[RPBE] Sc2BC2 in I4/mmm, (001) surface, slab: large: adsorption energy of H by RPBE = 0.00 eV
[RPBE] Sc3SbTe2 in Immm: adsorption energy of H by RPBE = 0.19 eV
[RPBE] Tb2Ni12Ge7 in P-6, (10-10) face: adsorption energy of H by RPBE = -0.67 eV, adsorption energy of CH3 by RPBE = 0.52 eV, adsorption energy of H less that of CH3 by RPBE = -1.20 eV
[RPBE] CoPd2Te2 in Ibam, (010) face, slab: large: adsorption energy of H by RPBE = 0.43 eV, adsorption energy of OOH by RPBE = 4.517 eV, adsorption energy of H less that of OOH by RPBE = -4.09 eV
[RPBE] orthorhombic IrSi, (011) face: adsorption energy of H by RPBE = -0.29 eV, adsorption energy of CO by RPBE = -1.083 eV, adsorption energy of H less that of CO by RPBE = 0.80 eV
[RPBE] TaGeAs in P4/nmm, (001) face: adsorption energy of H by RPBE = 0.23 eV
[RPBE] Y2Zr2N3 in C2/m, (31-1) face: adsorption energy of H by RPBE = -0.77 eV, adsorption energy of OH by RPBE = -1.871 eV, adsorption energy of H less that of OH by RPBE = 1.11 eV
[RPBE] TbNiGe in Pnma, (101) face: adsorption energy of H by RPBE = -0.67 eV, adsorption energy of CO by RPBE = -1.674 eV, adsorption energy of H less that of CO by RPBE = 1.00 eV
[RPBE] Fe3CoB4 in Pm, (012) face: adsorption energy of H by RPBE = -0.252 eV, adsorption energy of CO by RPBE = -1.32 eV, adsorption energy of H less that of CO by RPBE = 1.06 eV
[RPBE] NpPd8 in I4/mmm, (301) face: adsorption energy of H by RPBE = -0.42 eV
[RPBE] Cu2GeTe2Se in Imm2 (remark: +0.14 eV on another face): adsorption energy of H by RPBE = 0.58 eV
[RPBE] alpha-WB, (100) face, slab: large: adsorption energy of H by RPBE = -0.77 eV, adsorption energy of OH by RPBE = -1.356 eV, adsorption energy of H less that of OH by RPBE = 0.59 eV